Calculated properties

## Rb2Al2Sb2O7 (P-3m1), positive charge carriers (holes)
HSE06 with spin–orbit coupling results
S at carrier concentration 1e+18 cm⁻³ and T = 600 K: 787 uV/K
S at carrier concentration 1e+19 cm⁻³ and T = 600 K: 588 uV/K
S at carrier concentration 1e+20 cm⁻³ and T = 600 K: 390 uV/K
S at carrier concentration 1e+21 cm⁻³ and T = 600 K: 190 uV/K

## CaIrIn4 (Pmma), electron transport
HSE06 with spin–orbit coupling results
S at carrier concentration 1e+18 cm⁻³ and T = 600 K: 2 uV/K
S at carrier concentration 1e+19 cm⁻³ and T = 600 K: 2 uV/K
S at carrier concentration 1e+20 cm⁻³ and T = 600 K: 2 uV/K
S at carrier concentration 1e+21 cm⁻³ and T = 600 K: 5 uV/K

## hexagonal Dy(OH)3 (P63/m), electrons
hybrid DFT (HSE06) results
S at carrier concentration 1e+18 cm⁻³ and T = 600 K: -510 uV/K
S at carrier concentration 1e+19 cm⁻³ and T = 600 K: -314 uV/K
S at carrier concentration 1e+20 cm⁻³ and T = 600 K: -137 uV/K

## BiInSe3 (Cmc21), positive charge carriers (holes)
HSE06 with spin–orbit coupling results
S at carrier concentration 1e+18 cm⁻³ and T = 600 K: 631 uV/K
S at carrier concentration 1e+19 cm⁻³ and T = 600 K: 435 uV/K
S at carrier concentration 1e+20 cm⁻³ and T = 600 K: 253 uV/K
S at carrier concentration 1e+21 cm⁻³ and T = 600 K: 97 uV/K

## cubic Ba2CaWO6, positive charge carriers (holes)
r2SCAN with spin–orbit coupling results
S at carrier concentration 1e+18 cm⁻³ and T = 600 K: 828 uV/K
S at carrier concentration 1e+19 cm⁻³ and T = 600 K: 630 uV/K
S at carrier concentration 1e+20 cm⁻³ and T = 600 K: 432 uV/K
S at carrier concentration 1e+21 cm⁻³ and T = 600 K: 234 uV/K

## Sn2B2O5 (P1), electron transport
r2SCAN with spin–orbit coupling results
S at carrier concentration 1e+18 cm⁻³ and T = 600 K: -638 uV/K
S at carrier concentration 1e+19 cm⁻³ and T = 600 K: -440 uV/K
S at carrier concentration 1e+20 cm⁻³ and T = 600 K: -248 uV/K
S at carrier concentration 1e+21 cm⁻³ and T = 600 K: -86 uV/K

## Ba2ZnAs2 (Ibam), electron transport
r2SCAN with spin–orbit coupling results
remark: The undoped crystal's own electrons and holes change the coefficient by 10 μV/K or more up to 10¹⁹ per cm³ at 900 K, and the second set's often at heavier doping and lower temperature too. Those values hang on the gap, and on giving electrons and holes the same relaxation time. r2SCAN usually makes a gap too narrow. HSE06 gives these bands a gap of 1.11 eV
S at carrier concentration 1e+18 cm⁻³ and T = 600 K: -566 uV/K
S at carrier concentration 1e+19 cm⁻³ and T = 600 K: -373 uV/K
S at carrier concentration 1e+20 cm⁻³ and T = 600 K: -206 uV/K
S at carrier concentration 1e+21 cm⁻³ and T = 600 K: -107 uV/K

## Ag8Te3Se (P1), holes
HSE06 with spin–orbit coupling results
S at carrier concentration 1e+18 cm⁻³ and T = 600 K: 528 uV/K
S at carrier concentration 1e+19 cm⁻³ and T = 600 K: 425 uV/K
S at carrier concentration 1e+20 cm⁻³ and T = 600 K: 231 uV/K
S at carrier concentration 1e+21 cm⁻³ and T = 600 K: 65 uV/K

## Ag2HgSiSe2S2 (Fmm2), electron transport
r2SCAN with spin–orbit coupling results
remark: The undoped crystal's own electrons and holes change the coefficient by 10 μV/K or more up to 10¹⁸ per cm³ at 600 K and up to 10¹⁹ at 900 K, and the second set's often at heavier doping and lower temperature too. Those values hang on the gap, and on giving electrons and holes the same relaxation time. r2SCAN usually makes a gap too narrow. HSE06 gives these bands a gap of 1.08 eV
S at carrier concentration 1e+18 cm⁻³ and T = 600 K: -320 uV/K
S at carrier concentration 1e+19 cm⁻³ and T = 600 K: -164 uV/K
S at carrier concentration 1e+20 cm⁻³ and T = 600 K: -69 uV/K

## Ca3PbH2 (Cmcm), positive charge carriers (holes)
r2SCAN with spin–orbit coupling results
remark: The undoped crystal's own electrons and holes change the coefficient by 10 μV/K or more up to 10¹⁸ per cm³ at 300 K, up to 10¹⁹ at 600 K and up to 10²⁰ at 900 K, and the second set's often at heavier doping and lower temperature too. Those values, of which some even have their sign reversed, hang on the gap, and on giving electrons and holes the same relaxation time. r2SCAN usually makes a gap too narrow. HSE06 gives these bands a gap of 0.26 eV
S at carrier concentration 1e+18 cm⁻³ and T = 600 K: -60 uV/K
S at carrier concentration 1e+19 cm⁻³ and T = 600 K: 93 uV/K
S at carrier concentration 1e+20 cm⁻³ and T = 600 K: 156 uV/K
S at carrier concentration 1e+21 cm⁻³ and T = 600 K: 87 uV/K

## Ca3SeO6 (R-3), electron transport
HSE06 with spin–orbit coupling results
S at carrier concentration 1e+18 cm⁻³ and T = 600 K: -546 uV/K
S at carrier concentration 1e+19 cm⁻³ and T = 600 K: -349 uV/K
S at carrier concentration 1e+20 cm⁻³ and T = 600 K: -168 uV/K
S at carrier concentration 1e+21 cm⁻³ and T = 600 K: -50 uV/K

## MgCdSeS (P3m1), electrons
HSE06 with spin–orbit coupling results
S at carrier concentration 1e+18 cm⁻³ and T = 600 K: -370 uV/K
S at carrier concentration 1e+19 cm⁻³ and T = 600 K: -184 uV/K
S at carrier concentration 1e+20 cm⁻³ and T = 600 K: -57 uV/K

## pyrochlore Lu2Sn2O7, electron transport
r2SCAN with spin–orbit coupling results
S at carrier concentration 1e+18 cm⁻³ and T = 600 K: -443 uV/K
S at carrier concentration 1e+19 cm⁻³ and T = 600 K: -250 uV/K
S at carrier concentration 1e+20 cm⁻³ and T = 600 K: -92 uV/K

## PrBi2O4Cl (P4/mmm), holes
hybrid DFT (HSE06) results
S at carrier concentration 1e+18 cm⁻³ and T = 600 K: 675 uV/K
S at carrier concentration 1e+19 cm⁻³ and T = 600 K: 477 uV/K
S at carrier concentration 1e+20 cm⁻³ and T = 600 K: 283 uV/K
S at carrier concentration 1e+21 cm⁻³ and T = 600 K: 122 uV/K

## BaMg2Hf2O7 (I4/mmm), electron transport
HSE06 with spin–orbit coupling results
S at carrier concentration 1e+18 cm⁻³ and T = 600 K: -608 uV/K
S at carrier concentration 1e+19 cm⁻³ and T = 600 K: -410 uV/K
S at carrier concentration 1e+20 cm⁻³ and T = 600 K: -219 uV/K
S at carrier concentration 1e+21 cm⁻³ and T = 600 K: -80 uV/K

## BaLaAgTe2Se (Cmcm), positive charge carriers (holes)
HSE06 with spin–orbit coupling results
S at carrier concentration 1e+18 cm⁻³ and T = 600 K: 572 uV/K
S at carrier concentration 1e+19 cm⁻³ and T = 600 K: 376 uV/K
S at carrier concentration 1e+20 cm⁻³ and T = 600 K: 193 uV/K
S at carrier concentration 1e+21 cm⁻³ and T = 600 K: 60 uV/K

## YCuZnAs2 (P3m1), electron transport
HSE06 with spin–orbit coupling results
S at carrier concentration 1e+18 cm⁻³ and T = 600 K: -209 uV/K
S at carrier concentration 1e+19 cm⁻³ and T = 600 K: -406 uV/K
S at carrier concentration 1e+20 cm⁻³ and T = 600 K: -233 uV/K
S at carrier concentration 1e+21 cm⁻³ and T = 600 K: -104 uV/K

## Cu3NbSe3S (R3m), positive charge carriers (holes)
r2SCAN with spin–orbit coupling results
S at carrier concentration 1e+18 cm⁻³ and T = 600 K: 667 uV/K
S at carrier concentration 1e+19 cm⁻³ and T = 600 K: 470 uV/K
S at carrier concentration 1e+20 cm⁻³ and T = 600 K: 281 uV/K
S at carrier concentration 1e+21 cm⁻³ and T = 600 K: 122 uV/K

## PdSeO4 (C2/c), positive charge carriers (holes)
r2SCAN with spin–orbit coupling results
remark: The undoped crystal's own electrons and holes change the coefficient by 10 μV/K or more up to 10¹⁸ per cm³ at 900 K, and the second set's often at heavier doping and lower temperature too. Those values hang on the gap, and on giving electrons and holes the same relaxation time. r2SCAN usually makes a gap too narrow. HSE06 gives these bands a gap of 3.26 eV; The holes are so heavy that they may hop rather than move in bands, which the calculation assumes
S at carrier concentration 1e+18 cm⁻³ and T = 600 K: 814 uV/K
S at carrier concentration 1e+19 cm⁻³ and T = 600 K: 616 uV/K
S at carrier concentration 1e+20 cm⁻³ and T = 600 K: 417 uV/K
S at carrier concentration 1e+21 cm⁻³ and T = 600 K: 218 uV/K

## NbSe2Br2 (P-1), electrons
r2SCAN with spin–orbit coupling results
remark: The undoped crystal's own electrons and holes change the coefficient by 10 μV/K or more up to 10¹⁸ per cm³ at 900 K, and the second set's often at heavier doping and lower temperature too. Those values hang on the gap, and on giving electrons and holes the same relaxation time. r2SCAN usually makes a gap too narrow. HSE06 gives these bands a gap of 1.84 eV
S at carrier concentration 1e+18 cm⁻³ and T = 600 K: -700 uV/K
S at carrier concentration 1e+19 cm⁻³ and T = 600 K: -502 uV/K
S at carrier concentration 1e+20 cm⁻³ and T = 600 K: -305 uV/K
S at carrier concentration 1e+21 cm⁻³ and T = 600 K: -122 uV/K

## CdSiP2 (I-42d), electron transport
r2SCAN with spin–orbit coupling results
S at carrier concentration 1e+18 cm⁻³ and T = 600 K: -474 uV/K
S at carrier concentration 1e+19 cm⁻³ and T = 600 K: -282 uV/K
S at carrier concentration 1e+20 cm⁻³ and T = 600 K: -140 uV/K
S at carrier concentration 1e+21 cm⁻³ and T = 600 K: -66 uV/K

## K2TiO3 (Cmcm), holes
HSE06 with spin–orbit coupling results
S at carrier concentration 1e+18 cm⁻³ and T = 600 K: 778 uV/K
S at carrier concentration 1e+19 cm⁻³ and T = 600 K: 580 uV/K
S at carrier concentration 1e+20 cm⁻³ and T = 600 K: 383 uV/K
S at carrier concentration 1e+21 cm⁻³ and T = 600 K: 198 uV/K

## normal spinel Mg2SnO4, electron transport
HSE06 with spin–orbit coupling results
S at carrier concentration 1e+18 cm⁻³ and T = 600 K: -438 uV/K
S at carrier concentration 1e+19 cm⁻³ and T = 600 K: -245 uV/K
S at carrier concentration 1e+20 cm⁻³ and T = 600 K: -89 uV/K

## KBiO2 (C2/c), positive charge carriers (holes)
HSE06 with spin–orbit coupling results
S at carrier concentration 1e+18 cm⁻³ and T = 600 K: 676 uV/K
S at carrier concentration 1e+19 cm⁻³ and T = 600 K: 479 uV/K
S at carrier concentration 1e+20 cm⁻³ and T = 600 K: 285 uV/K
S at carrier concentration 1e+21 cm⁻³ and T = 600 K: 122 uV/K

## Cu2GeO3 (Cc), electron transport
HSE06 with spin–orbit coupling results
S at carrier concentration 1e+18 cm⁻³ and T = 600 K: -508 uV/K
S at carrier concentration 1e+19 cm⁻³ and T = 600 K: -312 uV/K
S at carrier concentration 1e+20 cm⁻³ and T = 600 K: -135 uV/K

## AgAlSe2 (P42/m), positive charge carriers (holes)
HSE06 with spin–orbit coupling results
S at carrier concentration 1e+18 cm⁻³ and T = 600 K: 607 uV/K
S at carrier concentration 1e+19 cm⁻³ and T = 600 K: 409 uV/K
S at carrier concentration 1e+20 cm⁻³ and T = 600 K: 219 uV/K
S at carrier concentration 1e+21 cm⁻³ and T = 600 K: 72 uV/K

## Ca2Ag3AsO6 (C2/m), holes
HSE06 with spin–orbit coupling results
S at carrier concentration 1e+18 cm⁻³ and T = 600 K: 697 uV/K
S at carrier concentration 1e+19 cm⁻³ and T = 600 K: 499 uV/K
S at carrier concentration 1e+20 cm⁻³ and T = 600 K: 306 uV/K
S at carrier concentration 1e+21 cm⁻³ and T = 600 K: 147 uV/K

## BiZn2VO6 (P-1), positive charge carriers (holes)
r2SCAN with spin–orbit coupling results
S at carrier concentration 1e+18 cm⁻³ and T = 600 K: 794 uV/K
S at carrier concentration 1e+19 cm⁻³ and T = 600 K: 596 uV/K
S at carrier concentration 1e+20 cm⁻³ and T = 600 K: 398 uV/K
S at carrier concentration 1e+21 cm⁻³ and T = 600 K: 204 uV/K

## Mg2CdO3 (P-3m1), electron transport
r2SCAN with spin–orbit coupling results
S at carrier concentration 1e+18 cm⁻³ and T = 600 K: -441 uV/K
S at carrier concentration 1e+19 cm⁻³ and T = 600 K: -248 uV/K
S at carrier concentration 1e+20 cm⁻³ and T = 600 K: -91 uV/K

## La3AgGeS7 (P63), positive charge carriers (holes)
r2SCAN with spin–orbit coupling results
S at carrier concentration 1e+18 cm⁻³ and T = 600 K: 687 uV/K
S at carrier concentration 1e+19 cm⁻³ and T = 600 K: 489 uV/K
S at carrier concentration 1e+20 cm⁻³ and T = 600 K: 294 uV/K
S at carrier concentration 1e+21 cm⁻³ and T = 600 K: 112 uV/K

## Cu2CdGeSe4 (Pc), electron transport
r2SCAN with spin–orbit coupling results
remark: The undoped crystal's own electrons and holes change the coefficient by 10 μV/K or more up to 10¹⁸ per cm³ at 600 K and up to 10¹⁹ at 900 K, and the second set's often at heavier doping and lower temperature too. Those values hang on the gap, and on giving electrons and holes the same relaxation time. r2SCAN usually makes a gap too narrow. HSE06 gives these bands a gap of 0.85 eV
S at carrier concentration 1e+18 cm⁻³ and T = 600 K: -154 uV/K
S at carrier concentration 1e+19 cm⁻³ and T = 600 K: -105 uV/K
S at carrier concentration 1e+20 cm⁻³ and T = 600 K: -80 uV/K

## Ga2SbP (I-42d), positive charge carriers (holes)
r2SCAN with spin–orbit coupling results
remark: The undoped crystal's own electrons and holes change the coefficient by 10 μV/K or more up to 10¹⁸ per cm³ at 900 K, and the second set's often at heavier doping and lower temperature too. Those values hang on the gap, and on giving electrons and holes the same relaxation time. r2SCAN usually makes a gap too narrow. HSE06 gives these bands a gap of 1.53 eV
S at carrier concentration 1e+18 cm⁻³ and T = 600 K: 536 uV/K
S at carrier concentration 1e+19 cm⁻³ and T = 600 K: 344 uV/K
S at carrier concentration 1e+20 cm⁻³ and T = 600 K: 177 uV/K
S at carrier concentration 1e+21 cm⁻³ and T = 600 K: 73 uV/K